Computed values

[r2SCAN on HSE06 geometries] zinc-blende Si0.5Ge0.5 in F-43m, no. 216, N_Si center, an ordered alloy, charge 0, spin 1/2, about Td symmetry, nucleus: Ge with 4 Si at 2.40 to 2.41 Å, 7.05 Å from the atom with the most spin, mean of 12 alike (remark: rough, as it's sensitive to the k-mesh; the isotropic part lacks core polarization): ⁷³Ge Fermi contact hyperfine interaction = -4.34 MHz, ⁷³Ge anisotropic hf coupling A_aniso (A∥ = A_iso + 2A_aniso) = -0.03 MHz
[DD-PBE0 on HSE06 geometries] diamond-cubic Ge in Fd-3m, interstitial Ge, at the measured lattice, charge +1, spin 1/2, about Cs symmetry, nucleus: Ge with 4 Ge at 2.44 to 2.46 Å, 3.39 Å from the atom with the most spin, mean of 2 alike (remark: this charge is never the stable one; the isotropic part lacks core polarization): ⁷³Ge Fermi contact hyperfine interaction = -8.90 MHz, ⁷³Ge anisotropic hf coupling A_aniso (A∥ = A_iso + 2A_aniso) = -0.29 MHz
[r2SCAN on HSE06 geometries] rutile GeO2, V_Ge center, charge -2, spin 1, about Ci symmetry, nucleus: Ge with 6 O at 1.87 to 1.94 Å, 3.27 Å from the atom with the most spin, mean of 2 alike (remark: the isotropic part lacks core polarization): ⁷³Ge Fermi contact hyperfine interaction = 0.90 MHz, ⁷³Ge anisotropic hf coupling A_aniso (A∥ = A_iso + 2A_aniso) = -0.04 MHz